Computed values

Q: What does PBEsol give for the band of the antisymmetric C-H stretch of CH3 bonded to N (the lower in wavenumber of 2 such; 2 modes per cell) at the reacting site after the step SiMe3(NMe2) → SiMe3* + NMe2* on siloxane-terminated α-quartz SiO<sub>2</sub>(0001) (1.4 nm² cell) (remark: not checked against measurements; the product may have lower forms)?
A: The absolute IR intensity A per cell (E-field perpendicular to the surface) is 13 km/mol.